crystal; space group; functional; result
VCoCsF6; P-1, no. 2; r2SCAN+U; "electrons per atom (filled shells, Cs 5p) 6.0; band centre from the valence band top (filled shells, Cs 5p) -7.60 eV; electrons per atom (filled shells, Co 3d) 7.1; band centre from the valence band top (filled shells, Co 3d) -2.70 eV; electrons per atom (filled shells, V 3d) 2.9; band centre from the valence band top (filled shells, V 3d) -2.30 eV"
Ir2Ca2O7; Fd-3m, no. 227; DFT-r2SCAN; "electrons per atom (filled shells, Ir 5d) 6.4; band centre from the Fermi level (filled shells, Ir 5d) -4.21 eV; electrons per atom (filled shells, O 2p) 5.0; band centre from the Fermi level (filled shells, O 2p) -3.56 eV"
ordered Hg0.5Cd0.5Te; Pnma, no. 62; r2SCAN+rVV10; "electrons per atom (filled shells, Hg 5d) 10; band centre from the valence band top (filled shells, Hg 5d) -6.90 eV; electrons per atom (filled shells, Cd 4d) 10; band centre from the valence band top (filled shells, Cd 4d) -8.60 eV; electrons per atom (filled shells, Te 5s) 1.9; band centre from the valence band top (filled shells, Te 5s) -11.02 eV"
YTlSeS; P63mc, no. 186; r2SCAN+rVV10; "electrons per atom (filled shells, Tl 6s) 1.9; band centre from the valence band top (filled shells, Tl 6s) -4.74 eV; electrons per atom (filled shells, Tl 6p) 0.9; electrons per atom (filled shells, Y 4d) 1.8; electrons per atom (filled shells, Se 4p) 4.7; band centre from the valence band top (filled shells, Se 4p) -2.34 eV"
PbAg3Cl8; Cm, no. 8; r2SCAN+rVV10; "electrons per atom (filled shells, Ag 4d) 9.6; band centre from the Fermi level (filled shells, Ag 4d) -3.39 eV; electrons per atom (filled shells, Pb 6s) 2.0; band centre from the Fermi level (filled shells, Pb 6s) -6.25 eV; electrons per atom (filled shells, Pb 6p) 1.3; electrons per atom (filled shells, Cl 3p) 5.4"
La3PS2; P-3m1, no. 164; r2SCAN+rVV10; "electrons per atom (filled shells, La 5d) 2.0; electrons per atom (filled shells, La 4f) 0.2; band centre from the Fermi level (filled shells, La 4f) -2.46 eV; electrons per atom (filled shells, P 3p) 3.8; band centre from the Fermi level (filled shells, P 3p) -2.58 eV; electrons per atom (filled shells, S 3p) 4.5"
erbium aluminium garnet; Ia-3d, no. 230; DFT-r2SCAN; "electrons per atom (filled shells, Er 5d) 1.2; band centre from the valence band top (filled shells, Er 5d) -2.45 eV; electrons per atom (filled shells, Al 3p) 0.7; band centre from the valence band top (filled shells, Al 3p) -3.16 eV; electrons per atom (filled shells, O 2p) 5.1; band centre from the valence band top (filled shells, O 2p) -1.94 eV"
C8H17N3O4S2; P21, no. 4; r2SCAN+rVV10; "electrons per atom (filled shells, C 2p) 3.1; band centre from the valence band top (filled shells, C 2p) -4.47 eV; electrons per atom (filled shells, H 1s) 0.7; band centre from the valence band top (filled shells, H 1s) -4.94 eV; electrons per atom (filled shells, O 2p) 4.9; band centre from the valence band top (filled shells, O 2p) -2.38 eV"
Sr2Sb2O2Se3; C2/m, no. 12; DFT-r2SCAN; "electrons per atom (filled shells, Se 4p) 4.8; band centre from the valence band top (filled shells, Se 4p) -2.71 eV"
TlRb3At4; I4/mmm, no. 139; r2SCAN+rVV10; "electrons per atom (filled shells, At 6p) 5.6; band centre from the valence band top (filled shells, At 6p) -1.01 eV"
C21H17AsO; P21, no. 4; r2SCAN+rVV10; "electrons per atom (filled shells, As 4p) 2.8; band centre from the valence band top (filled shells, As 4p) -2.65 eV; electrons per atom (filled shells, O 2p) 4.1; band centre from the valence band top (filled shells, O 2p) -5.07 eV"
Fe8Ta3Zr; R3m, no. 160; DFT-r2SCAN; "electrons per atom (filled shells, Zr 4d) 3.2; band centre from the Fermi level (filled shells, Zr 4d) -2.61 eV; electrons per atom (filled shells, Ta 5d) 4.1; band centre from the Fermi level (filled shells, Ta 5d) -2.56 eV; electrons per atom (filled shells, Fe 3d) 6.7; band centre from the Fermi level (filled shells, Fe 3d) -2.72 eV"
Au5Sc6; Immm, no. 71; DFT-r2SCAN; "electrons per atom (filled shells, Sc 3d) 1.8; band centre from the Fermi level (filled shells, Sc 3d) -2.23 eV; electrons per atom (filled shells, Au 5d) 9.6; band centre from the Fermi level (filled shells, Au 5d) -5.35 eV"
SrNi4In6; I-42m; DFT-r2SCAN; "electrons per atom (filled shells, Ni 3d) 8.9; band centre from the Fermi level (filled shells, Ni 3d) -1.65 eV; electrons per atom (filled shells, In 5s) 1.3; band centre from the Fermi level (filled shells, In 5s) -5.34 eV; electrons per atom (filled shells, In 5p) 2.2; band centre from the Fermi level (filled shells, In 5p) -2.84 eV"
YSc11; P6/mmm; DFT-r2SCAN; "electrons per atom (filled shells, Y 4d) 2.1; band centre from the Fermi level (filled shells, Y 4d) -1.05 eV; electrons per atom (filled shells, Sc 3d) 1.8; band centre from the Fermi level (filled shells, Sc 3d) -0.85 eV"
Ce2CuMnS5; Cmc21; DFT-r2SCAN; "electrons per atom (filled shells, Ce 5d) 1.9; electrons per atom (filled shells, Ce 4f) 1.1; band centre from the Fermi level (filled shells, Ce 4f) -0.54 eV; electrons per atom (filled shells, Cu 3d) 9.6; band centre from the Fermi level (filled shells, Cu 3d) -2.26 eV; electrons per atom (filled shells, Mn 3d) 5.3"
Ga3PtSc4; P4/mmm, no. 123; DFT-r2SCAN; "electrons per atom (filled shells, Sc 3d) 1.9; band centre from the Fermi level (filled shells, Sc 3d) -2.31 eV; electrons per atom (filled shells, Pt 5d) 9.0; band centre from the Fermi level (filled shells, Pt 5d) -3.92 eV; electrons per atom (filled shells, Ga 4s) 1.2; band centre from the Fermi level (filled shells, Ga 4s) -6.79 eV"
Sn4ZnCs3; Pmmn, no. 59; DFT-r2SCAN; "electrons per atom (filled shells, Cs 5p) 6.0; band centre from the Fermi level (filled shells, Cs 5p) -10.53 eV; electrons per atom (filled shells, Zn 3d) 10; band centre from the Fermi level (filled shells, Zn 3d) -7.90 eV; electrons per atom (filled shells, Sn 5s) 1.7; band centre from the Fermi level (filled shells, Sn 5s) -7.15 eV"
UPbCl6; P-31c, no. 163; r2SCAN+U; "electrons per atom (filled shells, Cl 3p) 5.3; band centre from the valence band top (filled shells, Cl 3p) -2.40 eV"
Ni4CoZr; F-43m, no. 216; DFT-r2SCAN; "electrons per atom (filled shells, Zr 4d) 3.3; band centre from the Fermi level (filled shells, Zr 4d) -2.77 eV; electrons per atom (filled shells, Co 3d) 7.7; band centre from the Fermi level (filled shells, Co 3d) -2.13 eV; electrons per atom (filled shells, Ni 3d) 8.8; band centre from the Fermi level (filled shells, Ni 3d) -2.11 eV"
ordered Mg2Ge0.5Si0.5; P4/mmm, no. 123; DFT-r2SCAN; "electrons per atom (filled shells, Ge 4s) 1.7; band centre from the valence band top (filled shells, Ge 4s) -8.59 eV; electrons per atom (filled shells, Ge 4p) 4.7; band centre from the valence band top (filled shells, Ge 4p) -2.27 eV; electrons per atom (filled shells, Si 3p) 4.6; band centre from the valence band top (filled shells, Si 3p) -2.29 eV"
Ti3Tl2O7; P21/m, no. 11; DFT-r2SCAN; "electrons per atom (filled shells, Tl 6s) 1.8; band centre from the valence band top (filled shells, Tl 6s) -2.99 eV; electrons per atom (filled shells, Tl 6p) 0.6; band centre from the valence band top (filled shells, Tl 6p) -2.73 eV; electrons per atom (filled shells, Ti 3d) 2.0; band centre from the valence band top (filled shells, Ti 3d) -3.16 eV"
Ca4La2Bi3O2; I4/mmm; r2SCAN+rVV10; "electrons per atom (filled shells, La 5d) 1.9; band centre from the Fermi level (filled shells, La 5d) -2.99 eV; electrons per atom (filled shells, La 4f) 0.2; band centre from the Fermi level (filled shells, La 4f) -2.81 eV; electrons per atom (filled shells, Bi 6s) 1.7; band centre from the Fermi level (filled shells, Bi 6s) -11.29 eV"
PaMn4Li3O12; Im-3, no. 204; r2SCAN+U; "electrons per atom (filled shells, O 2p) 4.9; band centre from the valence band top (filled shells, O 2p) -2.65 eV"